When MgMnV(PO4)2F2 [P1] is calculated with r2SCAN+U, the oxygen 2p occupation number per atom is 5.1, the O 2p-band center vs. VBM (occupied states) is -4.51 eV, the fluorine 2p occupation number per atom is 5.6 and the F 2p-band center vs. VBM (occupied states) is -5.47 eV. When Ag5F [Cmmm] is calculated with DFT-r2SCAN, the silver 4d occupation number per atom is 9.9, the occupied Ag 4d band center relative to the Fermi level is -4.32 eV, the fluorine 2p occupation number per atom is 5.7 and the occupied F 2p band center relative to the Fermi level is -5.00 eV. When Co16Ni13 [I-43m] is calculated with DFT-r2SCAN, the cobalt 3d occupation number per atom is 7.7, the occupied Co 3d band center relative to the Fermi level is -3.05 eV, the nickel 3d occupation number per atom is 8.8 and the occupied Ni 3d band center relative to the Fermi level is -2.37 eV. We ran r2SCAN+rVV10 on Hg(PF6)Cl [C2] and found that its fluorine 2p occupation number per atom is 5.6 and its F 2p-band center vs. VBM (occupied states) is -3.32 eV. We ran DFT-r2SCAN on RbPdTeO6 [P312] and found that its tellurium 5p occupation number per atom is 1.2, its occupied Te 5p band center relative to the Fermi level is -5.05 eV, its oxygen 2p occupation number per atom is 4.9 and its occupied O 2p band center relative to the Fermi level is -2.44 eV. When PdAu6 [R-3m] is calculated with DFT-r2SCAN, the palladium 4d occupation number per atom is 9.5, the occupied Pd 4d band center relative to the Fermi level is -2.18 eV, the gold 5d occupation number per atom is 9.8 and the occupied Au 5d band center relative to the Fermi level is -4.20 eV. When ZrIrPtZn [I-4m2] is calculated with DFT-r2SCAN, the zirconium 4d occupation number per atom is 3.2, the occupied Zr 4d band center relative to the Fermi level is -3.28 eV, the iridium 5d occupation number per atom is 8.2, the occupied Ir 5d band center relative to the Fermi level is -2.78 eV, the platinum 5d occupation number per atom is 9.0 and the occupied Pt 5d band center relative to the Fermi level is -3.93 eV. We ran DFT-r2SCAN on Y5Cr2C7 [Cmmm] and found that its yttrium 4d occupation number per atom is 2.0, its occupied Y 4d band center relative to the Fermi level is -3.18 eV, its chromium 3d occupation number per atom is 4.8, its occupied Cr 3d band center relative to the Fermi level is -2.41 eV, its carbon 2p occupation number per atom is 3.2 and its occupied C 2p band center relative to the Fermi level is -3.53 eV. We ran DFT-r2SCAN on orthorhombic cobalt diselenide [Pnnm] and found that its cobalt 3d occupation number per atom is 7.8, its occupied Co 3d band center relative to the Fermi level is -2.11 eV, its selenium 4p occupation number per atom is 4.3 and its occupied Se 4p band center relative to the Fermi level is -4.52 eV. We ran DFT-r2SCAN on CrIrPt2 [P4/mmm] and found that its chromium 3d occupation number per atom is 4.9, its occupied Cr 3d band center relative to the Fermi level is -2.30 eV, its iridium 5d occupation number per atom is 8.0, its occupied Ir 5d band center relative to the Fermi level is -3.17 eV, its platinum 5d occupation number per atom is 8.8 and its occupied Pt 5d band center relative to the Fermi level is -4.13 eV. We ran DFT-r2SCAN on CaUMo4O16 [P2/c] and found that its oxygen 2p occupation number per atom is 4.7 and its O 2p-band center vs. VBM (occupied states) is -2.32 eV. When K2CoAgH6 [P-3m1] is calculated with DFT-r2SCAN, the hydrogen 1s occupation number per atom is 1.3 and the H 1s-band center vs. VBM (occupied states) is -3.08 eV. When C22H12S4 [C2/c] is calculated with r2SCAN+rVV10, the carbon 2p occupation number per atom is 3.1, the hydrogen 1s occupation number per atom is 0.7, the H 1s-band center vs. VBM (occupied states) is -6.64 eV, the sulfur 3p occupation number per atom is 3.9 and the S 3p-band center vs. VBM (occupied states) is -4.23 eV. We ran DFT-r2SCAN on Y2Ga2Te [R-3m] and found that its tellurium 5s occupation number per atom is 1.6, its occupied Te 5s band center relative to the Fermi level is -12.17 eV, its tellurium 5p occupation number per atom is 4.5 and its occupied Te 5p band center relative to the Fermi level is -3.80 eV. We ran r2SCAN+rVV10 on FeH3C4PO4 [Cc] and found that its iron 3d occupation number per atom is 6.9, its Fe 3d-band center vs. VBM (occupied states) is -2.01 eV, its hydrogen 1s occupation number per atom is 0.8, its H 1s-band center vs. VBM (occupied states) is -4.86 eV, its carbon 2p occupation number per atom is 2.2 and its C 2p-band center vs. VBM (occupied states) is -5.74 eV. When Cd2(OH)3Cl [Pnma] is calculated with DFT-r2SCAN, the chlorine 3p occupation number per atom is 5.7 and the Cl 3p-band center vs. VBM (occupied states) is -2.02 eV. When TlReF6 [C2/m] is calculated with DFT-r2SCAN, the fluorine 2p occupation number per atom is 5.5 and the F 2p-band center vs. VBM (occupied states) is -5.22 eV. We ran r2SCAN+rVV10 on (NH4)2SrFe(CN)6 [P21/c] and found that its hydrogen 1s occupation number per atom is 0.5 and its H 1s-band center vs. VBM (occupied states) is -8.47 eV. We ran DFT-r2SCAN on Sc3RhPd2Sn3 [P-62m] and found that its scandium 3d occupation number per atom is 1.8, its occupied Sc 3d band center relative to the Fermi level is -2.20 eV, its rhodium 4d occupation number per atom is 8.5, its occupied Rh 4d band center relative to the Fermi level is -2.82 eV, its palladium 4d occupation number per atom is 9.3 and its occupied Pd 4d band center relative to the Fermi level is -3.65 eV. We ran DFT-r2SCAN on Zr3Ti2TaN6 [C2/m] and found that its zirconium 4d occupation number per atom is 2.5, its occupied Zr 4d band center relative to the Fermi level is -4.45 eV, its titanium 3d occupation number per atom is 2.5, its occupied Ti 3d band center relative to the Fermi level is -3.74 eV, its tantalum 5d occupation number per atom is 3.2 and its occupied Ta 5d band center relative to the Fermi level is -4.70 eV. We ran r2SCAN+rVV10 on LaSb3Te6 [P21/m] and found that its lanthanum 5d occupation number per atom is 2.0, its lanthanum 4f occupation number per atom is 0.2, its La 4f-band center vs. VBM (occupied states) is -1.52 eV, its antimony 5s occupation number per atom is 1.9, its Sb 5s-band center vs. VBM (occupied states) is -9.00 eV and its antimony 5p occupation number per atom is 2.7. When LaIr2GeAs [P4/nmm] is calculated with DFT-r2SCAN, the germanium 4s occupation number per atom is 1.4, the occupied Ge 4s band center relative to the Fermi level is -9.51 eV, the germanium 4p occupation number per atom is 2.8, the occupied Ge 4p band center relative to the Fermi level is -3.98 eV, the arsenic 4s occupation number per atom is 1.5 and the occupied As 4s band center relative to the Fermi level is -12.12 eV. When Ag8Zn3In2 [P2/m] is calculated with DFT-r2SCAN, the indium 5p occupation number per atom is 2.5 and the occupied In 5p band center relative to the Fermi level is -3.40 eV. When YInGaSn [Pmmm] is calculated with DFT-r2SCAN, the yttrium 4d occupation number per atom is 2.3, the occupied Y 4d band center relative to the Fermi level is -2.59 eV, the indium 5s occupation number per atom is 1.1, the occupied In 5s band center relative to the Fermi level is -5.60 eV, the indium 5p occupation number per atom is 1.9 and the occupied In 5p band center relative to the Fermi level is -3.58 eV. When Sr6Sb3O2 [I4/mmm] is calculated with r2SCAN+rVV10, the antimony 5s occupation number per atom is 1.8, the occupied Sb 5s band center relative to the Fermi level is -7.76 eV, the antimony 5p occupation number per atom is 4.8, the occupied Sb 5p band center relative to the Fermi level is -0.76 eV, the oxygen 2p occupation number per atom is 5.4 and the occupied O 2p band center relative to the Fermi level is -2.33 eV. When Yb2Fe12P7 [P-6] is calculated with DFT-r2SCAN, the ytterbium 5d occupation number per atom is 2.5, the ytterbium 4f occupation number per atom is 13.6, the occupied Yb 4f band center relative to the Fermi level is -0.51 eV, the iron 3d occupation number per atom is 6.8, the occupied Fe 3d band center relative to the Fermi level is -2.99 eV and the phosphorus 3p occupation number per atom is 3.9. When EuAuAl [Pnma] is calculated with DFT-r2SCAN, the aluminum 3p occupation number per atom is 2.2 and the occupied Al 3p band center relative to the Fermi level is -2.62 eV. When La3MgAg4 [P4/mmm] is calculated with DFT-r2SCAN, the lanthanum 5d occupation number per atom is 2.5, the occupied La 5d band center relative to the Fermi level is -1.80 eV, the lanthanum 4f occupation number per atom is 0.1, the occupied La 4f band center relative to the Fermi level is -1.75 eV, the silver 4d occupation number per atom is 9.7 and the occupied Ag 4d band center relative to the Fermi level is -5.10 eV. When ScTi2PtN [I4/mcm] is calculated with DFT-r2SCAN, the nitrogen 2p occupation number per atom is 4.2 and the occupied N 2p band center relative to the Fermi level is -4.99 eV. When DyCr2Si2 [I4/mmm] is calculated with DFT-r2SCAN, the dysprosium 5d occupation number per atom is 2.3, the occupied Dy 5d band center relative to the Fermi level is -2.47 eV, the chromium 3d occupation number per atom is 5.0, the occupied Cr 3d band center relative to the Fermi level is -1.99 eV, the silicon 3p occupation number per atom is 3.1 and the occupied Si 3p band center relative to the Fermi level is -3.04 eV. When NaCu2MnCl6 [C2/c] is calculated with r2SCAN+U, the copper 3d occupation number per atom is 9.6, the occupied Cu 3d band center relative to the Fermi level is -1.34 eV, the manganese 3d occupation number per atom is 5.2, the occupied Mn 3d band center relative to the Fermi level is -3.67 eV, the chlorine 3p occupation number per atom is 5.6 and the occupied Cl 3p band center relative to the Fermi level is -3.25 eV. We ran DFT-r2SCAN on Co3Sn5Sb [P2/m] and found that its cobalt 3d occupation number per atom is 8.1, its occupied Co 3d band center relative to the Fermi level is -1.81 eV, its tin 5s occupation number per atom is 1.6, its occupied Sn 5s band center relative to the Fermi level is -7.23 eV, its tin 5p occupation number per atom is 2.5 and its occupied Sn 5p band center relative to the Fermi level is -3.13 eV.